Computed values

PBEsol ΔSCF on r2SCAN+rVV10 geometries run on adsorbate-free CoSi2(111) cut to expose an intact Si-Co-Si sandwich layer, surface Si atom (bonded to 3 Co and 3 Si, and to F of the adsorbate; level with the adsorbate-free surface's top heavy atom; one of 2 alike) beside intact adsorbed TaF5, adsorbed at an areal density of 0.91/nm² (remark: its lab check passed, but had no case like this; partly dissociated, with a bond stretched by over 18%) finished: Si 2p3/2 core-level binding energy relative to EF (calibrated against one experimental peak) = 100.02 eV, silicon 2p3/2 core-electron binding energy shift (ΔCEBE) from the same level in the substrate = 0.44 eV
rev-vdW-DF2//r2SCAN+rVV10 run on Cl-terminated m-HfO2(-111) (9.2 Cl nm⁻²), reaction Hf(acnac)* + Cl* + Hacnac(g) → Hf(acnac)2* + HCl(g) (acnac = 4-iminopent-2-en-2-olate) at a top Hf atom (originally bonded to 4 O and 3 Cl), in-plane supercell area: 1.31 nm2 (remark: not checked against measurements; includes the strain of a crowded layer; may include a rearrangement of the surface) finished: reaction energy of ligand uptake = -0.12 eV
PBEsol on HSE06 geometries run on tetragonal SrTiO3 (I4/mcm), Os on Ti's site, charge 0, spin 1, about C1 symmetry, nucleus: Ti with 6 O at 1.89 to 2.02 Å, 3.94 Å from the atom with the most spin (remark: some of the distortion may be the host's own) finished: Voronoi spin population of the atom = 0.034 electrons
harmonic transition-state theory on RPBE//rev-vdW-DF2 run on elementary step SiH2I2* → SiHI2* + H* on CoSi(100) (Co/Si termination) precovered with 1.9 cyclopentadienyl (Cp) per nm², periodic surface cell of 1.56 square nanometres finished: log10 kb (s⁻¹ per site, unit coverages) at 300 °C = 9.6, log10 of the reactive sticking coefficient at 300 °C, neglecting site blocking by the layer = 0.0
ωB97M-V/SMD//B3LYP-D4 run on aqueous oxidation of the Si-H bond of Si(OSiH3)(SiH3)2-H (a cluster model of silicon's native oxide) by H2SO5, extra explicit H2O: 3, etchant: 1 M and preassociated, oxidation: single-step (remark: this method missed its lab check) finished: electronic energy ΔE of the prereaction complex referenced to the free reactants = -26.6 kJ mol⁻¹, electronic energy of the transition state relative to the separated reactants (Si-O forms, H-O forms, Si-H breaks, O-O breaks and H transfer) = 88.5 kJ/mol, E_elec(PC) rel. to isolated reactants = -489.1 kJ mol⁻¹
RPBE on rescaled r2SCAN geometries run on additional Ar atom in a-TaN, averaged over supercells, no ZPE correction (remark: not checked against measurements; a most stable site has a host atom moved to another place, and a lower one may have been missed; a learned potential made the glass) finished: E_sol at the most favorable site per atom, from gaseous Ar = 4.03 eV
PBEsol run on Si atom at the Σ3 twist boundary on the (110) plane of bcc W, one impurity atom per 0.85 nm² (remark: only its sign in r2SCAN was checked against measurements) finished: ΔW_sep per solute atom (Rice-Wang), solute at the most stable site of either fracture surface, negative for embrittlement = -1.28 eV
r2SCAN+rVV10 run on GaN(0001), with OH on three in four of the top Ga atoms and H2O on the rest, etch step *Ga + *OH + HF(g) + NH3(g) → *Ga-F + H2O(g) + NH3(g) (HF turning OH into H2O, with NH3 as the proton's relay), 1.05 nm² cell (remark: the polar slab has an unscreened field; the surface is metastable, as it has a lower form) finished: ZPE correction to the co-adsorption energy of the two molecules in the pre-reaction state = 0.19 eV, zero-point vibrational energy correction to the overall reaction energy, separated reactants to separated products = 0.01 eV
r²SCAN run on In-Zn-O in the amorphous phase (In:Zn at. ratio 1:2), Zn atom (bonded to 4 O; to 5 O without the defect; 3.47 Å from the defect) at interstitial H (charge -1; as a hydroxyl; nearest metals Zn at 2.3 Å, Zn at 2.4 Å, In at 2.8 Å, Zn at 3.0 Å and In at 3.0 Å) (remark: not checked against measurements; a learned potential made the glass; it may ionize in a larger cell; metals trap two of the electrons, and in HSE06 such forms are almost never as stable as charge +1; without the cell's charged background, about 0.2 eV higher per unit of positive charge; with the core hole its sign may differ) finished: initial-state chemical shift of the Zn 1s binding energy from its mean in the defect-free film = -0.08 eV, ΔEB(Zn 1s, initial state) with respect to the same site in the defect-free cell = -0.14 eV
r2SCAN+rVV10 run on Si0.5Ge0.5(100)-(2×1), with one H on each dimer atom, etch step H2O2(g) → H2O (near the surface, with no covalent bond to it) + O (on the site's neighbour Ge and a further Ge), with the surface's Ge-Ge parted (the first reaction of H2O2 near the Si-Ge back bond of (*Ge)(*GeH)(*Si)SiH), near the site: one Ge that starts bonded to Si at 2.40, Ge at 2.43, Ge at 2.45 and Ge at 2.45 Å, 1.22 nm² cell (remark: one random arrangement of the alloy) finished: TS bond distance of the O–O bond cleaved in the reaction = 1.86 Å, TS imag. freq. (lower limit) = 489 cm^-1
r²SCAN run on In-Ga-O in the amorphous phase (In:Ga at. ratio 1:5), O atom (neighbours Ga at 1.84 Å (which has 5 O), Ga at 1.87 Å (4 O), Ga at 1.97 Å (6 O)), quenched structure 8, no defects (remark: not checked against measurements; a learned potential made the glass) finished: initial-state chemical shift of the O 1s binding energy from its mean in the defect-free film = -0.20 eV
r2SCAN with HSE06 band edges run on Ga7AlAs8 (F-43m), Ca on Ga's site, an ordered alloy, on the 24g site with 4 As neighbours at a mean 2.46 Å (remark: spin-orbit coupling matters here, and is left out; this method missed its lab check) finished: (1-/0) CTL above the VBM = 0.16 eV, (1-/0) CTL below the CBM = 1.32 eV
HISS run on In on Si's site with added H near the interface of pseudomorphic Si0.75Ge0.25 on Si(001), 3.4 Å deep in Si0.75Ge0.25, measured from interface 1 (remark: one site in one model; one charge is only metastable; the passivant doesn't stay bonded at the defect; the same calculation in HSE06 missed its lab check) finished: thermodynamic charge transition level ε(0/-2) referenced to the Si0.75Ge0.25 valence band maximum = 1.49 eV
DD-RSH-CAM run on MgZnO2 (Pmc2_1), Fe substituting for Zn (Fe(Zn)), ordered alloy finished: r_min(Fe–O), charge state q = +3 = 1.89 Å, Fe displacement from the ideal lattice site, charge state +3 = 0.01 Å, r_min(Fe–O), charge state q = +1 = 1.88 Å, Fe displacement from the ideal lattice site, charge state +1 = 0.00 Å, r_min(Fe–O), charge state q = 0 = 2.01 Å, Fe displacement from the ideal lattice site, charge state 0 = 0.04 Å
r2SCAN+rVV10//rev-vdW-DF2 run on SiH4 adsorbed on the CH3-precovered Si-terminated NbSi2(10-12) surface (7.8 CH3/nm²), periodic surface cell of 1.53 square nanometres (remark: the same calculation in rev-vdW-DF2 missed its lab check on clean surfaces; the surface itself rearranges; the layer rearranges into a higher form than its reference, and a lower one may exist; may include a further rebuilding of the surface) finished: adsorbate binding energy (negative = attractive) = -0.28 eV
r²SCAN run on am-Ga2O3, O atom (bonded to 3 Ga; to 2 Ga without the defect; 2.38 Å from the defect) at interstitial H (charge -1; as H on metal; nearest metals Ga at 1.5 Å, Ga at 2.2 Å, Ga at 2.7 Å, Ga at 2.8 Å and Ga at 2.9 Å) (remark: not checked against measurements; a learned potential made the glass; usually not the lowest form at this charge; without the cell's charged background, about 0.2 eV higher per unit of positive charge; with the core hole its sign may differ) finished: initial-state chemical shift of the O 1s binding energy from its mean in the defect-free film = -0.70 eV, ΔEB(O 1s, initial state) with respect to the same site in the defect-free cell = -0.30 eV
r2SCAN on HSE06 geometries run on HfZrO4 (Pc), Y on Zr's site next to Y on Zr's site, polar orthorhombic phase, Hf and Zr in alternate (001) planes, charge -1, spin 1/2, about C1 symmetry, nucleus: O with 2 Hf at 2.09 to 2.12 Å and 1 Zr at 2.22 Å, 2.71 Å from the atom with the most spin (remark: this charge is never the stable one; in a test radical the isotropic part was over 25% off the all-electron value) finished: ¹⁷O hyperfine coupling (Axx + Ayy + Azz)/3 = -12.2 MHz, electron–nuclear dipolar coupling constant T for ¹⁷O (A∥ = A_iso + 2T) = -12.0 MHz
rev-vdW-DF2 run on Si2H6 adsorbed on the CH3O-precovered Si-terminated TaSi2(10-12) surface (7.9 CH3O/nm²), periodic surface cell of 1.53 square nanometres (remark: the surface itself rearranges; the layer rearranges into a lower form than its reference; an adsorbed state may be short-lived; it may split as it lands; the layer has a lower arrangement that the search missed; the search may have missed a lower arrangement of the layer; may include a further rebuilding of the surface) finished: Bader net charge Q_ads = 0.01 e, work function change upon adsorption, ΔΦ = 0.07 eV, highest-frequency harmonic mode of the adsorbate = 2173 cm^-1
RPBE at r2SCAN's lattice run on zinc-blende GaP, H–N defect pair (H(i)–N(P)), charge +1, C3v symmetry, local vibrational mode: the highest of 4, mainly a stretch of N-H finished: harmonic mode frequency ω (64-site supercell, Brillouin zone sampled at one point) = 3295 cm^-1
r2SCAN+rVV10 run on rocksalt MgO with 2 Mg replaced by Be in a supercell of 16 formula units, (001) epilayer with +1% biaxial strain, single SQS realization, P1 symmetry, pseudocubic lattice constants a ≤ b (remark: this method missed its lab check; r2SCAN+rVV10 missed a lab check of how strain shifts anatase's soft mode) finished: soft-mode dielectric strength normalised to the sum over all polar phonons (E ∥ a) = 0.19
HSE06 on r2SCAN geometries run on amorphous Ga-Zn oxide (Ga:Zn = 1:5), O atom (bonded to 4 Zn; 3.94 Å from the defect) at an O vacancy holding one H (charge +1; as H on metal; the missing O was bonded to 1 Ga and 3 Zn; nearest metals Zn at 1.9 Å, Ga at 2.0 Å, Zn at 2.0 Å, Zn at 2.4 Å and Zn at 3.1 Å) (remark: such values missed their lab check; a learned potential made the glass) finished: NQCC C_Q for ¹⁷O = 2.26 MHz
HSE06 run on SiO2 on 4H-SiC(1-100), Si atom (bonded to 3 C at 1.94 to 1.96 Å; 0.0 Å from the defect's centre; 0.2 Å into the 4H-SiC from the interface) at a Si dangling bond (backed by three C) (charge -1; 0.2 Å into the 4H-SiC from the interface) in a stack (remark: one small model of the interface) finished: IAO-derived net atomic charge q(Si) in the ground state = 0.33 e
PBEsol on r2SCAN+rVV10 geometries run on Pca2_1 Hf0.5Zr0.5O2(001) ferroelectric capacitor with Si-terminated CoSi2(001) electrodes under short-circuit boundary conditions, abrupt-interface monodomain model, ordered alloy, film thickness of 10 cation sheets, CoSi2 in the fluorite structure epitaxially strained to the film, P vs. cubic fluorite (remark: not checked against measurements; the electrode is strained by up to 5.1%) finished: out-of-plane electric field in the film (negative when opposite to the polarization) = 0.1 MV/cm
rev-vdW-DF2 run on the reaction RuO4* → RuO3* + O* on Al/Ru-terminated RuAl(110) (remark: it probably has a faster way to split; further bonds break past the saddle) finished: transition-state Ru–O bond length for the bond being broken = 2.59 Å, TS imaginary mode frequency with a frozen slab (absolute value) = 192 cm^-1, Q_ads^TS (Bader, net) = -5.01 e, change in forward activation energy on including zero-point energy = -0.03 eV